Simulation summary

nickel(II) orthosilicate spinel, +1.5% (111) biaxial strain
functional: PBEsol+DMFT
largest lasting moment of a d shell in the paramagnet: 1.885 μB
largest instantaneous moment of a d shell: 1.915 μB